| Compound | Symmetry | Case | Theory | Remark | Result | expt. |
|---|---|---|---|---|---|---|
| Nb2Mo2SSe7 | P3m1 | - | r²SCAN+rVV10 | - | lowest q = 0 optical phonon frequency ν_opt (minus sign if imaginary) 15.45 cm⁻¹ | - |
| monoclinic intermetallic RhPt5 | C2/m | +3.6% uniaxial strain along [100], other dimensions held | SevenNet-0 (machine-learned potential) | - | lowest q = 0 optical phonon frequency ν_opt (minus sign if imaginary) 43.06 cm⁻¹ | - |
| tetragonal In2BP3 | I-4m2 | +1.5% uniaxial strain along [001] | GGA-PBEsol | - | lowest q = 0 optical phonon frequency ν_opt (minus sign if imaginary) 50.45 cm⁻¹; orientation-averaged phonon thermal conductivity at room temperature 13.58 W/(m·K); κL (⊥ c, 300 K) 14.94 W/(m·K); mean phonon thermal conductivity κph at room temperature, excluding phonon-isotope scattering 13.65 W/(m·K) | - |
| cubic intermetallic TiAl | Fd-3m | - | DFT-LDA | doubtful | lowest q = 0 optical phonon frequency ν_opt (minus sign if imaginary) 169.0 cm⁻¹ | - |
| hexagonal hafnium niobium nitride HfNbN2 | P63/mmc | - | PET-MAD-S 1.6 (machine-learned potential) | - | lowest q = 0 optical phonon frequency ν_opt (minus sign if imaginary) 80.29 cm⁻¹ | - |
| monoclinic intermetallic Nb2Ta | C2/m | +1.5% uniaxial strain along [100] | GGA-PBEsol | doubtful: it relaxed to a cell whose proportions differ from the given one's by over 8% | lowest q = 0 optical phonon frequency ν_opt (minus sign if imaginary) 151.1 cm⁻¹ | - |
| wurtzite BP | - | - | r²SCAN | - | lowest q = 0 optical phonon frequency ν_opt (minus sign if imaginary) 223.9 cm⁻¹; average electronic part of the relative permittivity 8.677; directionally averaged long-wavelength refractive index 2.946; linear birefringence (e-ray index minus o-ray index) 0.086 | BP (F-43m): refractive index 3.34 (at 458 nm, 298 K, Brewster angle); BP (zincblende, F-43m): electronic permittivity 8.6 |
| B19 TiPd | Pmma | +2.4% biaxial strain in the (100) plane | HSE12 | - | lowest q = 0 optical phonon frequency ν_opt (minus sign if imaginary) 73.01 cm⁻¹ | - |
| AlMo4 | I4/m | - | EAM (force field) | - | lowest q = 0 optical phonon frequency ν_opt (minus sign if imaginary) 146.5 cm⁻¹ | - |
| tetragonal intermetallic Sc4Zr | I4/m | - | GGA-PBEsol | - | lowest q = 0 optical phonon frequency ν_opt (minus sign if imaginary) 121.2 cm⁻¹; basal-plane resistivity due to electron-phonon scattering at room temperature 70.34 uOhm cm; phonon-limited electrical resistivity ρc at room temperature 67.41 uOhm cm; electron-phonon coupling strength λ 0.540; mean free path le of conduction electrons at room temperature 2.323 nm | - |
| Zn2SnSiN4 | I-4 | -2% biaxial strain in the (001) plane | r²SCAN | - | lowest q = 0 optical phonon frequency ν_opt (minus sign if imaginary) 160.7 cm⁻¹; average electronic part of the relative permittivity 5.657; directionally averaged long-wavelength refractive index 2.378 | - |
| trigonal Zn2Hg2SeTe3 | P3m1 | -1.6% biaxial strain in the (10-10) plane | GGA-PBEsol | - | lowest q = 0 optical phonon frequency ν_opt (minus sign if imaginary) 18.24 cm⁻¹ | - |
| orthorhombic Al3B2As5 | Imm2 | -3% biaxial strain in the (100) plane | GGA-PBEsol | - | lowest q = 0 optical phonon frequency ν_opt (minus sign if imaginary) 66.49 cm⁻¹ | - |
| monoclinic ScSbO4 | P21/c | - | r²SCAN+D3(BJ) | - | lowest q = 0 optical phonon frequency ν_opt (minus sign if imaginary) 116.9 cm⁻¹; average electronic part of the relative permittivity 4.158; directionally averaged long-wavelength refractive index 2.039 | - |
| monoclinic Al3BN2P2 | Cm | - | HSE | - | lowest q = 0 optical phonon frequency ν_opt (minus sign if imaginary) 160.1 cm⁻¹ | - |
| trigonal Pt2ZrS4Te2 | P3m1 | - | r²SCAN+rVV10 | - | lowest q = 0 optical phonon frequency ν_opt (minus sign if imaginary) 24.51 cm⁻¹ | - |